DFT results

When the reaction Ru(tmm)(CO)3* → Ru(CO)3* + tmm* on Ru(0001) precovered with 1.9 tmm per nm² (1.59 nm² cell, tmm: trimethylenemethane) is calculated with rev-vdW-DF2 (remark: DFT didn't follow the whole path), the Ru–C distance in the transition state, breaking bond is 3.04 Å, the absolute value of the transition-state imaginary frequency, frozen slab is 157 1/cm, the q_Bader(ads) at the TS is -1.47 e and the change in forward activation energy on including zero-point energy is -0.08 eV.